compound	symmetry	case	functional	result
Be2Zn2STe3	Cm	+2% biaxial strain in the (001) plane	GGA-PBEsol	maximum first-shell Be–neighbour separation r_max 2.141 Å; lattice strain Δd/d_0 of the (001) planes -1.567 %
Be2ZnCdO4	Pm	-0.5% uniaxial strain along [100]	GGA-PBEsol	maximum first-shell Be–neighbour separation r_max 1.759 Å; mean lateral strain ε_lat 0.129 %